Simulation summary

Within r²SCAN with HSE06 band edges, O_i in CuNb3O8 (#14) (remark: further charges may be stable) is found to have an ε(2-/-) − Ev of 0.98 eV and an Ec − ε(2-/-) of 0.80 eV.
I23 Bi12SiO20 (110) contacted by Pm-3m FeCo (110) was studied in r²SCAN+rVV10 with HSE06 band edges (remark: this method failed a lab check: a barrier's change between two metals on one substrate), where its n-type Schottky barrier height equals 1.28 eV.
ZnIn2 (#225) was studied in r2SCAN, where its formation energy relative to the convex hull equals 2 meV/atom.
A vanadium-on-Ca antisite in CaV2O6 (calcium metavanadate) (#12) (in the growth regime where the defect forms most readily) was studied in r²SCAN with HSE06 band edges, where its formation energy at the VBM for charge state 0 equals 0.88 eV.
Within r²SCAN + spin-orbit coupling, MnNi2Pd6 (#12) is found to have a magnetic anisotropy constant K of 0.17 MJ/m³, a magnetocrystalline energy of 0.044 meV per magnetic atom, an anisotropy field of 0.58 T, a κ (magnetic hardness) of 0.64 and an upper bound on (BH)_max of 102 kJ/m³.
Within r²SCAN + spin-orbit coupling, MnPt3Cu (#63) is found to have an orbital moment μL of Mn for spins parallel to [1 −0.36 0] of 0.037 μB and an orbital moment of Mn for c-axis magnetisation of 0.049 μB.
Within r2SCAN, Sr2NiAuP2 (#187) is found to have an absolute value of the nuclear quadrupole coupling constant of gold of 690 MHz and a highest pure quadrupole resonance frequency of gold of 345 MHz.
Cs2NiIrO6 (#164) was studied in r2SCAN, where its Curie–Weiss θ equals -74 K.